Computed values

bare monoclinic HfO2(-111), surface Hf atom (bonded to 6 O, and to O of the adsorbate; 1.1 Å below the adsorbate-free surface's top heavy atom; one of 3 alike) beside intact adsorbed W(CO)6, coverage 0.76 per nm² | r2SCAN+rVV10 | minimum bond distance r_min(Hf–O): 2.05 angstrom | Hf-O bond length (max): 2.23 angstrom | d(Hf–O_ads): 2.41 angstrom